First-principles data

- a Ga vacancy with added 2 H near the interface of amorphous SiO2 on amorphous InGaZnO4 (model 2), 2.4 Å into the amorphous InGaZnO4 from interface 1: HISS (remark: one site in one model; the defect moves or rebonds away from this site; includes a wider rearrangement of the stack; not checked against measurements) energy required to remove 2 H as free atoms, with the charge staying at 0 8.13 eV, energy required to remove 2 H as free atoms, with the charge staying at -1 9.29 eV, E_b relative to 2 free H atoms (positive if bound), E_F at the CBM of a-InGaZnO4 6.99 eV
- O vacancy decorated with 2 H atoms near the amorphous Al2O3/amorphous InGa3Zn2O8 interface, 0.3 Å from interface 1 on the amorphous InGa3Zn2O8 side: HSE06 hybrid DFT (remark: one site in one model; not checked against measurements) energy required to remove 2 H as free atoms, with the charge staying at +1 2.99 eV, energy required to remove 2 H as free atoms, with the charge staying at 0 3.73 eV
- O vacancy decorated with 2 H atoms near the amorphous Al2O3/amorphous InGaZnO4 interface, 2.5 Å from interface 2 on the amorphous InGaZnO4 side: HSE06 hybrid DFT (remark: one site in one model; a nearby site is lower; a lower state of another sort isn't counted; a lower structure may be missing; includes a wider rearrangement of the stack; not checked against measurements) energy required to remove 2 H as free atoms, with the charge staying at +2 6.23 eV
- O vacancy decorated with 2 H atoms near the amorphous HfO2/amorphous InGaZn4O7 interface, 1.8 Å from interface 1 on the amorphous InGaZn4O7 side: HSE06 hybrid DFT (remark: one site in one model; a lower structure may be missing; the passivant doesn't stay bonded at the defect; not checked against measurements) total binding energy with respect to 2 isolated H atoms (positive = stable), Fermi level at the a-InGaZn4O7 valence band edge 10.54 eV, E_b relative to 2 free H atoms (positive if bound), E_F at midgap of a-InGaZn4O7 8.06 eV, E_b relative to 2 free H atoms (positive if bound), E_F at the CBM of a-InGaZn4O7 5.59 eV
- an O vacancy with added 2 H near the interface of amorphous HfO2 on amorphous In2O3, 1.3 Å into the amorphous In2O3 from interface 1: HISS (remark: one site in one model; a nearby site is lower; a lower state of another sort isn't counted; a lower structure may be missing; the passivant doesn't stay bonded at the defect; not checked against measurements) total binding energy with respect to 2 isolated H atoms (positive = stable), Fermi level at the a-In2O3 valence band edge 10.64 eV, E_b relative to 2 free H atoms (positive if bound), E_F at midgap of a-In2O3 7.68 eV, E_b relative to 2 free H atoms (positive if bound), E_F at the CBM of a-In2O3 4.71 eV
- O vacancy decorated with 2 H atoms near the amorphous HfO2/amorphous InGa3Zn2O8 interface, 5.8 Å from interface 1 on the amorphous HfO2 side: HSE06 hybrid DFT (remark: one site in one model; a lower structure may be missing; not checked against measurements) energy required to remove 2 H as free atoms, with the charge staying at +2 4.72 eV
- an O vacancy with added 2 H near the interface of amorphous Al2O3 on amorphous InGaZn4O7, 0.2 Å into the amorphous InGaZn4O7 from interface 2: r2SCAN meta-GGA (remark: one site in one model; a lower structure may be missing; the passivant doesn't stay bonded at the defect; includes a wider rearrangement of the stack; not checked against measurements) total binding energy with respect to 2 isolated H atoms (positive = stable), Fermi level at the a-InGaZn4O7 valence band edge 8.50 eV, E_b relative to 2 free H atoms (positive if bound), E_F at midgap of a-InGaZn4O7 7.18 eV